compound & case & method & remark & fraction of the band's vibrational character from the assigned motion [%] \\
\hline
α-cristobalite SiO2(101) with 4.9 single silanols per nm² & band of the Si-O stretch of OH bonded to Hf and Si (mixed with the motion of the slab's own bonds; bend of OH bonded to Si; 2 modes per cell) at the reacting site after the step O-HfCl3* + N2H4 → O-HfCl2(NHNH2)* + HCl (earlier: HfCl4 binds at O-H and loses Cl as HCl), 1.6 nm² cell & r²SCAN+rVV10 & the product may have lower forms; less sure, as it couples to atoms that were held & 47 \\
(0001)-oriented β-Si3N4 with 6.0 NH2 and 6.0 NH surface species per nm² & band of the rock of NH2 bonded to two Si (one mode per cell) at the reacting site after the step N-H* + MoF6 → N-MoF5* + HF, A_cell = 1.5 nm² & r²SCAN+rVV10 & other bonds also changed, which the equation doesn't show; the product may have lower forms & 75 \\
hydroxylated m-HfO2(-111) with 2.3 terminal and 2.3 bridging OH groups per nm² & band of the rock of CH2 bonded to Al and C (mixed with the Al-O stretch of OH bonded to Al and Hf; bend of OH bonded to Al and Hf; the higher in wavenumber of 2 such; one mode per cell) at the reacting site after the step O-H* + AlEt3 → O-AlEt2* + C2H6, A_cell = 1.3 nm² & r²SCAN+rVV10 & the product may have lower forms & 25 \\